First-principles data

With r2SCAN meta-GGA, we obtain for triclinic Ru1 Sb1 Tc5 (space group P-1) a net magnetic moment μ of 0.00 Bohr magnetons per atom.